With r²SCAN on r²SCAN+rVV10 geometries, we obtain for an O atom (bonded to 2 O) of intact adsorbed O3 on amine-functionalized monoclinic HfO2(001) bearing 3.8 bridging NH2 and 3.8 bridging OH groups per square nanometer (coverage 0.95 per nm²) (remark: the surface is metastable, as it has a lower form; at best metastable, as a reacted form is lower; a bond of the surface opens) an O Bader charge (ground state) of -0.06 e.